Calculated properties

[Stillinger-Weber (force field)] monoclinic CdHg2Te3 [Cm]: lowest optical phonon at the zone centre (negative if imaginary) = 42.21 cm⁻¹
[MEAM (force field)] rock-salt niobium(IV) carbide, -3% biaxial strain in the (111) plane: lowest optical phonon at the zone centre (negative if imaginary) = 490.1 cm⁻¹
[rev-vdW-DF2] rhombohedral InScAsCl [R3m]: lowest optical phonon at the zone centre (negative if imaginary) = 45.71 cm⁻¹
[PBE] In3PAs2 [I-4m2]: lowest optical phonon at the zone centre (negative if imaginary) = 50.28 cm⁻¹
[MACE-MPA-0 (machine-learned potential)] orthorhombic hafnium titanate [Cmmm]: lowest optical phonon at the zone centre (negative if imaginary) = -188.2 cm⁻¹
[PET-OMAD-S (machine-learned potential)] rhombohedral Mg4TlSb [R-3m]: lowest optical phonon at the zone centre (negative if imaginary) = 58.43 cm⁻¹
[BLYP] wurtzite mercuric sulfide [P6_3mc], -3.6% uniaxial strain along [11-20], other dimensions held: lowest optical phonon at the zone centre (negative if imaginary) = 16.90 cm⁻¹
[MACE-MPA-0 (machine-learned potential)] ZrTiMoSi6 [P2]: lowest optical phonon at the zone centre (negative if imaginary) = 148.1 cm⁻¹
[MACE-MPA-0 (machine-learned potential)] monoclinic Sc5Al3N8 [P2/m], Pm order with 54% unlike pairs: lowest optical phonon at the zone centre (negative if imaginary) = -114.8 cm⁻¹
[PBE+D3(BJ)] monoclinic ZrSnS4 [P2/m], +2% uniaxial strain along [001]: lowest optical phonon at the zone centre (negative if imaginary) = 37.99 cm⁻¹
[PBEsol] In4AlSb5 [Imm2]: lowest optical phonon at the zone centre (negative if imaginary) = 34.75 cm⁻¹
[PBE] cubic RuCuAl [F-43m], -3% biaxial strain in the (111) plane: lowest optical phonon at the zone centre (negative if imaginary) = 212.7 cm⁻¹
[PBEsol] HgZn2SeTe2 [P3m1], -1.2% biaxial strain in the (0001) plane: lowest optical phonon at the zone centre (negative if imaginary) = 23.14 cm⁻¹
[PET-OMat-S (machine-learned potential)] rhombohedral ZrRuN2 [R-3m], +2.4% shear strain between [0001] and [1-100]: lowest optical phonon at the zone centre (negative if imaginary) = 59.01 cm⁻¹
[PBEsol] Y2BiO2 [I4/mmm], -0.75% biaxial strain in the (001) plane: lowest optical phonon at the zone centre (negative if imaginary) = 64.18 cm⁻¹
[PBEsol] cubic Cu4ICl3 [P-43m], -1% biaxial strain in the (111) plane: lowest optical phonon at the zone centre (negative if imaginary) = 32.06 cm⁻¹
[PBEsol] trigonal HgZn5SeTe5 [P3m1]: lowest optical phonon at the zone centre (negative if imaginary) = 10.72 cm⁻¹
[PBEsol] orthorhombic thallous chloride [Cmcm], +0.5% biaxial strain in the (100) plane: lowest optical phonon at the zone centre (negative if imaginary) = 21.98 cm⁻¹, mean electronic relative permittivity = 5.302, long-wavelength refractive index (mean over directions) = 2.303; vs experimental value: unstrained TlCl (CsCl type, Pm-3m): electronic permittivity 5.1 (infrared reflectivity oscillator fit); unstrained TlCl (Pm-3m): refractive index 2.193 (single crystal)
[MACE-MPA-0 (machine-learned potential)] TaNbO4 [Cmmm]: lowest optical phonon at the zone centre (negative if imaginary) = 86.33 cm⁻¹
[PBE+D3(BJ)] monoclinic Al2PCl2Br [P2/m]: lowest optical phonon at the zone centre (negative if imaginary) = 16.58 cm⁻¹, mean electronic relative permittivity = 3.857
[PBE+D3(BJ)] TaSe2 [P63/mmc], on the lattice of TaS2: lowest optical phonon at the zone centre (negative if imaginary) = 43.78 cm⁻¹
[PBEsol+U] cubic perovskite KNiF3 [Pm-3m], +1.5% biaxial strain in the (001) plane, other dimensions held (remark: not the ground state): lowest optical phonon at the zone centre (negative if imaginary) = 114.9 cm⁻¹
[PBEsol] tetragonal LuScAl2O6 [I-42m]: lowest optical phonon at the zone centre (negative if imaginary) = -250.1 cm⁻¹
[PET-OMAD-S (machine-learned potential)] orthorhombic NiCdO4 [Imma]: lowest optical phonon at the zone centre (negative if imaginary) = 17.73 cm⁻¹
[PET-MAD-S 1.6 (machine-learned potential)] tetragonal ZrCuGa2 [P4/nmm]: lowest optical phonon at the zone centre (negative if imaginary) = 64.32 cm⁻¹
[SevenNet-l3i5 (machine-learned potential)] monoclinic HfGe2SiO8 [P2/m]: lowest optical phonon at the zone centre (negative if imaginary) = 115.9 cm⁻¹
[PET-OMat-S (machine-learned potential)] rhombohedral K2ClBr [R-3m], +2.25% biaxial strain in the (0001) plane: lowest optical phonon at the zone centre (negative if imaginary) = 75.07 cm⁻¹
[rigid-ion Morse (force field)] α-quartz silicon dioxide [P3_221], +1% uniaxial strain along [1-100]: lowest optical phonon at the zone centre (negative if imaginary) = 160.7 cm⁻¹
[r2SCAN] Li2AuP [P63/mmc]: lowest optical phonon at the zone centre (negative if imaginary) = 34.85 cm⁻¹
[SevenNet-0 (machine-learned potential)] hexagonal InAlSn4O2 [P-6m2]: lowest optical phonon at the zone centre (negative if imaginary) = 13.74 cm⁻¹
[PET-OMat-S (machine-learned potential)] WN [P63/mmc]: lowest optical phonon at the zone centre (negative if imaginary) = 105.7 cm⁻¹
[PBE] trigonal HgZn3S4 [P3m1]: lowest optical phonon at the zone centre (negative if imaginary) = 30.28 cm⁻¹